Simulation summary

When GaCl₃ on α-quartz SiO₂(0001) with 9.7 geminal silanols per nm² (molecular adsorption, coverage 0.70 nm⁻²) is calculated with RPBE-D3//r2SCAN+rVV10 (remark: the same calculation in r2SCAN+rVV10 missed its lab check; counts from the monomer, though the vapour can be largely dimers), the adsorption energy (negative if bound) is -0.86 eV.